First-principles data

| Formula | Space group | Theory | Remark | Formation energy [eV per atom] |
|---|---|---|---|---|
| orthorhombic Ag3BrI2 | Imm2, no. 44 | HSE06 | doubtful: it includes the strain energy of another functional's geometry | -0.51 |
| tetragonal Fe5Co3PdNi | P4mm, no. 99 | r2SCAN | doubtful: it relaxed to a cell whose proportions differ from the given one's by over 8% | -0.13 |
| monoclinic HgPtCl6 | C2/m, no. 12 | LDA | doubtful: it includes the strain energy of another functional's geometry | -0.70 |
| tetragonal HfTiZnGa | I-4m2, no. 119 | PBEsol | - | -0.36 |
| orthorhombic Zr2TiN | Immm, no. 71 | PET-OMAD-S (machine-learned potential) | - | -1.03 |
| tetragonal La3V2N6 | I4/mmm, no. 139 | PET-MAD-S 1.6 (machine-learned potential) | - | -1.56 |
| monoclinic ordered Sn0.6Ge0.4Se2 | C2/m, no. 12 | HSE06+D3(BJ) | doubtful: it includes the strain energy of another functional's geometry | -0.32 |
| rhombohedral SrTl2O2 | R-3m, no. 166 | vdW-DF-cx | - | -1.69 |
| ScIn2GaAl3N7 | Cm | MACE-MPA-0 (machine-learned potential) | - | -0.87 |
| gamma-CuMoO4 | P-1 | r2SCAN+rVV10 | doubtful: it includes the strain energy of another functional's geometry | -1.65 |
| monoclinic MgSc5Se6 | C2/m, no. 12 | HSE06 | doubtful: it includes the strain energy of another functional's geometry | -1.66 |
| monoclinic AgGeSeS2 | C2/m, no. 12 | OFR2 | doubtful: it includes the strain energy of another functional's geometry | -0.20 |
| monoclinic LaAu6 | C2/c, no. 15 | SevenNet-0 (machine-learned potential) | - | -0.46 |
| orthorhombic BaSnZnSb2 | Cmc21, no. 36 | PBEsol | - | -0.46 |
| trigonal ordered PdSe0.75S1.25 | P3m1, no. 156 | vdW-DF3-opt1 | doubtful: it includes the strain energy of another functional's geometry | -0.33 |
| orthorhombic bismuth indate | Pnma, no. 62 | SevenNet-0 (machine-learned potential) | - | -1.41 |
| monoclinic KNa3Cu4S4 | C2/m, no. 12 | PBEsol | - | -0.68 |
| monoclinic LaY5As5P | Cm, no. 8 | r2SCAN | - | -1.84 |
| cubic CuSbSe | P213, no. 198 | PET-OMat-S (machine-learned potential) | - | -0.07 |
| BaLa2SnO6 | P21/c | PBEsol | - | -2.78 |
| monoclinic HgGePAs | Cc, no. 9 | PBEsol | - | 0.01 |
| tetragonal NaLiTe | P4/nmm, no. 129 | rMS-RPBEl | doubtful: it includes the strain energy of another functional's geometry | -1.04 |
| ZrPtSe2Te2 | Cm | LDA | doubtful: it includes the strain energy of another functional's geometry | -0.72 |
| monoclinic ScBi4SbTe9 | Cm, no. 8 | r2SCAN+D3(BJ) | - | -0.43 |
| Co4Al13 | Pnnm | r2SCAN | - | -0.35 |
| orthorhombic ordered Ta0.25Nb0.75S2 | Immm, no. 71 | PBEsol | - | -0.97 |
| orthorhombic Mg4Hf4SbAs3 | Amm2, no. 38 | optB88-vdW | doubtful: it includes the strain energy of another functional's geometry | -0.52 |
| monoclinic Li2MgZrS4 | P2/m, no. 10 | HSE06 | doubtful: it includes the strain energy of another functional's geometry | -1.62 |
| monoclinic Ba3SrMg2Si4O14 | Cm, no. 8 | r2SCAN | - | -3.27 |
| HfZr3Zn2In5 | Pm | r2SCAN+SOC | - | -0.37 |
| orthorhombic Ta2TiFe3As3 | Amm2, no. 38 | PBEsol | - | -0.54 |
| FeIr3Rh12 | P4/mmm | HSE06 | - | -0.07 |